Calculated properties

gas-phase dissociation Fe(chd)(CO)3 → Fe(CO)3 + chd, chd: 1,3-cyclohexadiene / ωB97M-V//ωB97X-D3(BJ) (remark: not checked against measurements; the double hybrid and the other functionals disagree) / dissociation energy at 0 K 2.35 eV
gas-phase dissociation Y(NEtMe)2(OH) → Y(NEtMe)2 + OH / ωB97M-V//ωB97X-D3(BJ) (remark: not checked against measurements) / dissociation energy at 0 K 5.49 eV
gas-phase loss of THF from WCl5(thf), thf: tetrahydrofuran / PBE0-D3(BJ)//ωB97X-D3(BJ) (remark: not checked against measurements) / dissociation energy at 0 K 1.03 eV
gas-phase dissociation ScEt2(OH) → ScEt2 + OH / r²SCAN-D4//ωB97X-D3(BJ) (remark: not checked against measurements) / dissociation energy at 0 K 5.61 eV
the gas-phase dissociation SnH3(NHtBu) → SnH2(NHtBu) + H / CCSD(T)//ωB97X-D3(BJ) (remark: not checked against measurements) / dissociation energy at 0 K 3.08 eV